DFT results

formula; space group; method; result; expt.
Mn2Pd9Bi; P4/mmm, #123; r2SCAN; "calculated density 11.30 g/cm^3; E_compound − E_competing phases 6 meV per atom; cohesive energy per atom 4.12 eV per atom; total density of states (TDOS) at E_F 0.63 per eV per atom"; -
GaMoF6; R-3, #148; r²SCAN+U; "calculated density 4.56 g/cm^3; E_compound − E_competing phases -5 meV per atom"; -
LiZrGe; P4/nmm, #129; r2SCAN; "calculated density 5.38 g/cm^3; E_compound − E_competing phases 7 meV per atom; cohesive energy per atom 4.38 eV per atom; total density of states (TDOS) at E_F 0.48 per eV per atom"; -
CaFe2Si2; I4/mmm, #139; r2SCAN; "calculated density 4.37 g/cm^3; E_compound − E_competing phases 33 meV per atom; cohesive energy per atom 4.50 eV per atom; total density of states (TDOS) at E_F 0.37 per eV per atom"; -
Gd3CuO6; R-3, #148; r²SCAN+U+rVV10; "calculated density 7.61 g/cm^3; E_compound − E_competing phases 108 meV per atom"; -
CaAgSb; Pnma, #62; r²SCAN+rVV10; "calculated density 6.08 g/cm^3; E_compound − E_competing phases 8 meV per atom; cohesive energy per atom 3.52 eV per atom"; -
ScNi2Si2; I4/mmm; r2SCAN; "calculated density 5.29 g/cm^3; E_compound − E_competing phases -36 meV per atom; cohesive energy per atom 5.33 eV per atom; total density of states (TDOS) at E_F 0.68 per eV per atom"; -
Li4Ca2MgSi2N6; C2/m, #12; r2SCAN; "calculated density 2.82 g/cm^3; E_compound − E_competing phases -12 meV per atom; cohesive energy per atom 4.49 eV per atom"; -
MgIn2GeN4; Pc, #7; r2SCAN; "calculated density 5.87 g/cm^3; E_compound − E_competing phases 12 meV per atom; cohesive energy per atom 4.10 eV per atom"; -
Sc5O7; P-1, #2; r2SCAN; "calculated density 3.80 g/cm^3; E_compound − E_competing phases 109 meV per atom; cohesive energy per atom 6.98 eV per atom; total density of states (TDOS) at E_F 0.26 per eV per atom"; -
ThHg2Sn; P4/mmm, #123; r2SCAN; "calculated density 12.03 g/cm^3; E_compound − E_competing phases -1 meV per atom; cohesive energy per atom 2.91 eV per atom; total density of states (TDOS) at E_F 0.43 per eV per atom"; -
Sc4AsS3; R-3m; r2SCAN; "calculated density 3.95 g/cm^3; E_compound − E_competing phases 14 meV per atom; total density of states (TDOS) at E_F 0.45 per eV per atom"; -
ScCu3Ga2; P63/mmc, #194; r2SCAN; "calculated density 7.20 g/cm^3; E_compound − E_competing phases 35 meV per atom; cohesive energy per atom 3.88 eV per atom; total density of states (TDOS) at E_F 0.30 per eV per atom"; -
FeGe; C2/m, #12; r2SCAN; "calculated density 7.52 g/cm^3; E_compound − E_competing phases 79 meV per atom; cohesive energy per atom 4.24 eV per atom; total density of states (TDOS) at E_F 0.45 per eV per atom"; -
Eu2Pd3AuGa4; P4mm, #99; r2SCAN; "calculated density 9.26 g/cm^3; E_compound − E_competing phases 13 meV per atom; cohesive energy per atom 3.91 eV per atom; total density of states (TDOS) at E_F 0.66 per eV per atom"; -
D022-TiGa3; I4/mmm; r2SCAN; "calculated density 6.91 g/cm^3; E_compound − E_competing phases -35 meV per atom; cohesive energy per atom 3.70 eV per atom; total density of states (TDOS) at E_F 0.33 per eV per atom"; -
VPt4; Cmmm, #65; r2SCAN; "calculated density 18.56 g/cm^3; E_compound − E_competing phases 0 meV per atom; cohesive energy per atom 5.92 eV per atom; total density of states (TDOS) at E_F 0.93 per eV per atom"; -
Ga2GeSe; I-42d, #122; optB86b-vdW; "calculated density 4.98 g/cm^3; E_compound − E_competing phases 4 meV per atom"; -
SrAg3Si; P4/nmm, #129; r2SCAN; "calculated density 6.72 g/cm^3; E_compound − E_competing phases 53 meV per atom; cohesive energy per atom 3.25 eV per atom; total density of states (TDOS) at E_F 0.48 per eV per atom"; -
FeSbTe; P21/c; r2SCAN; "calculated density 7.91 g/cm^3; E_compound − E_competing phases 82 meV per atom; cohesive energy per atom 3.17 eV per atom; total density of states (TDOS) at E_F 0.13 per eV per atom"; density 7.97 g/cm³ (arsenopyrite type, 298 K, X-ray density)
SrW2O6; C2/m, #12; r2SCAN; "calculated density 7.26 g/cm^3; E_compound − E_competing phases 67 meV per atom; cohesive energy per atom 6.42 eV per atom"; -
CuAl5S8; F-43m; r2SCAN; "calculated density 3.06 g/cm^3; E_compound − E_competing phases -11 meV per atom; cohesive energy per atom 4.43 eV per atom"; Cu0.5Al2.5S4 (alloy, spinel, Fd-3m): density 3.06 g/cm³ (X-ray density)
MnAl3; P-6m2, #187; r2SCAN; "calculated density 3.77 g/cm^3; E_compound − E_competing phases 66 meV per atom; cohesive energy per atom 3.66 eV per atom; total density of states (TDOS) at E_F 0.33 per eV per atom"; MnAl3 (phase not stated): density 3.896 g/cm³ (X-ray)
ZrMn6Ge6; P6/mmm, #191; r2SCAN; "calculated density 7.74 g/cm^3; E_compound − E_competing phases 4 meV per atom; cohesive energy per atom 4.00 eV per atom; total density of states (TDOS) at E_F 0.27 per eV per atom"; -
Co2Si-type Sr2Ge; -; r2SCAN; "calculated density 4.08 g/cm^3; E_compound − E_competing phases -59 meV per atom; cohesive energy per atom 3.14 eV per atom"; -
Mg4TeSe2S; I-42m; r2SCAN; "calculated density 3.19 g/cm^3; E_compound − E_competing phases 27 meV per atom; cohesive energy per atom 3.53 eV per atom"; -
GdFeSi; P4/nmm, #129; r2SCAN; "calculated density 7.23 g/cm^3; E_compound − E_competing phases 44 meV per atom; cohesive energy per atom 4.97 eV per atom; total density of states (TDOS) at E_F 0.49 per eV per atom"; -
TiVGaC; P63mc; r2SCAN; "calculated density 5.96 g/cm^3; E_compound − E_competing phases -1 meV per atom; cohesive energy per atom 5.67 eV per atom; total density of states (TDOS) at E_F 0.37 per eV per atom"; -
CsCl-type CaTl; Pm-3m, #221; r²SCAN+rVV10; "calculated density 7.23 g/cm^3; E_compound − E_competing phases -71 meV per atom; cohesive energy per atom 2.82 eV per atom; total density of states (TDOS) at E_F 0.43 per eV per atom"; -
alpha-LiBi; -; r²SCAN+rVV10; "calculated density 7.60 g/cm^3; E_compound − E_competing phases 12 meV per atom; cohesive energy per atom 2.49 eV per atom; total density of states (TDOS) at E_F 0.31 per eV per atom"; density 7.43 g/cm³ (tetragonal, X-ray)
Zr5AgSn3; P63/mcm, #193; r2SCAN; "calculated density 7.80 g/cm^3; E_compound − E_competing phases 13 meV per atom; cohesive energy per atom 5.10 eV per atom; total density of states (TDOS) at E_F 0.69 per eV per atom"; -
Hf15SiO32; P1, #1; r²SCAN+rVV10; "calculated density 9.83 g/cm^3; E_compound − E_competing phases 52 meV per atom; cohesive energy per atom 7.86 eV per atom"; -